InAl3P2Sb2 (R3m) | SevenNet-0 (machine-learned potential) | energy of formation -0.28 eV/atom
YInAl$_{2}$N$_{4}$ (Pmmm, #47) | DFT-PBEsol | energy of formation -0.77 eV/atom
ZrTaSi$_{2}$ (Pmm2, #25) | DFT-PBE | energy of formation -0.36 eV/atom
tetragonal barium metatitanate (P4mm, #99) | PW91 | energy of formation -3.31 eV/atom; vs observed: formation enthalpy -1659.8 kJ/mol (298 K)
AgPd2Sn (R3m) | DFT-PBEsol | energy of formation -0.35 eV/atom
ordered W$_{0.5}$Mo$_{0.5}$Te$_{2}$ (P-6m2, #187) | DFT-PBEsol (remark: doubtful: it includes the strain energy of another functional's geometry) | energy of formation -0.11 eV/atom
V$_{9}$Ni$_{2}$P$_{4}$ (P4/mbm, #127) | DFT-PBE | energy of formation -0.61 eV/atom
ordered LiTa$_{0.5}$Nb$_{0.5}$O$_{3}$ (R3, #146) | PW91 (remark: doubtful: it includes the strain energy of another functional's geometry) | energy of formation -2.85 eV/atom
ScAlB2N4 (P1), P1 order with 67% unlike pairs | DFT (r2SCAN) (remark: doubtful: it includes the strain energy of another functional's geometry) | energy of formation -1.43 eV/atom
Hf$_{3}$Zr$_{3}$AlSn (R-3, #148) | DFT (LDA) (remark: doubtful: it includes the strain energy of another functional's geometry) | energy of formation -0.27 eV/atom
1T-palladium diselenide | DFT-PBEsol (remark: doubtful: it includes the strain energy of another functional's geometry) | energy of formation -0.32 eV/atom
Pt$_{3}$NiSi$_{4}$ (Pm, #6) | revPBE | energy of formation -0.58 eV/atom
TaNbO5 (P2/m) | DFT-PBEsol | energy of formation -2.75 eV/atom
NaAgB2Te4 (I422) | PET-OMat-S (machine-learned potential) | energy of formation 0.08 eV/atom
MgCd2HgTe4 (Cm) | MACE-MPA-0+D3(BJ) (machine-learned potential) | energy of formation -0.40 eV/atom
LiAgH$_{3}$ (R3c, #161) | PET-MAD-S 1.6 (machine-learned potential) | energy of formation 0.11 eV/atom
Ba$_{2}$PdH$_{6}$ (Cmce, #64) | DFT-PBEsol | energy of formation -0.52 eV/atom
ordered Sc$_{0.8}$Al$_{0.2}$N (I4/mmm, #139) | DFT-PBE | energy of formation -1.69 eV/atom
Ag$_{2}$CdSn (P3m1, #156) | PBEsol+D3(BJ) (remark: doubtful: it includes the strain energy of another functional's geometry) | energy of formation 0.12 eV/atom
Sn3Si5 (P3m1) | DFT-PBEsol | energy of formation 0.19 eV/atom
Mo$_{3}$IrCuAl$_{3}$ (P3m1, #156) | DFT-PBE (remark: doubtful: it includes the strain energy of another functional's geometry) | energy of formation -0.09 eV/atom
Al$_{5}$BN$_{6}$ (R3, #146) | WC (remark: doubtful: it includes the strain energy of another functional's geometry) | energy of formation -1.54 eV/atom
InScO$_{3}$ (P3m1, #156) | DFT-PBE (remark: doubtful: it includes the strain energy of another functional's geometry) | energy of formation -2.45 eV/atom
ZrTa$_{3}$Si$_{4}$ (Pmm2, #25) | DFT-PBE (remark: doubtful: it includes the strain energy of another functional's geometry) | energy of formation -0.28 eV/atom
ordered BaSi$_{1.5}$Ge$_{0.5}$ (C222, #21) | DFT-PBEsol | energy of formation -0.42 eV/atom
BaLiTeF (P4/nmm, #129) | DFT (LDA) | energy of formation -2.47 eV/atom
Tl$_{2}$BiSbS$_{4}$ (C2/m, #12) | PET-OMat-S (machine-learned potential) | energy of formation -0.37 eV/atom
Pb3GeSn2 (P3m1) | DFT-PBEsol (remark: doubtful: it includes the strain energy of another functional's geometry) | energy of formation 0.21 eV/atom
SnGe2Si3N8 (C2) | PBE+D3(BJ) (remark: doubtful: it includes the strain energy of another functional's geometry) | energy of formation -0.55 eV/atom
Sn$_{2}$CGe (R3m, #160) | WC (remark: doubtful: it includes the strain energy of another functional's geometry) | energy of formation 0.67 eV/atom
ReMoSSe3 (P3m1) | rSCAN (remark: doubtful: it includes the strain energy of another functional's geometry) | energy of formation -0.50 eV/atom
TiSnS$_{3}$Se (P3m1, #156) | DFT (LDA) (remark: doubtful: it includes the strain energy of another functional's geometry) | energy of formation -0.88 eV/atom